First-principles data

Crystal; Symmetry; Method; Magnetic moment [μ_B/atom]
tetragonal ScGa; P4/mmm; r²SCAN; 0.00